First-principles data

Hf2CO in R-3m by DFT (PBEsol) -> lattice parameter a 3.234 angstrom, lattice parameter c 15.91 angstrom, crystal density 13.31 g/cc, mean NN distance 2.261 angstrom
orthorhombic B2 Mn1 W2 in Pbam, no. 55 by DFT (PBE) -> largest single-site spin moment (m_max) 1.940 Bohr magnetons